Task: estimate the PET-OMat-S (machine-learned potential) result for Mo substituting for Ta (Mo<sub>Ta</sub>) in rhombohedral Ta<sub>2</sub>V<sub>3</sub>Ni (R-3m) (1 in every 8 substituted).
Answer: ΔE<sub>sub</sub> 0.43 eV

Q: What does N12 give for Ge substituting for Sb (Ge<sub>Sb</sub>) (site 1 of 2) in tetragonal Sr<sub>8</sub>Sb<sub>5</sub>Te (I-4) (1 in every 10 substituted)?
A: The ΔE<sub>sub</sub> is 1.64 eV.